First-principles data

At the r²SCAN level, monoclinic YLu3Si4 in Cm shows an Y–neighbour distance averaged over the 7 closest atoms of 2.950 Å and a Lu–neighbour distance averaged over the 7 closest atoms of 2.939 Å.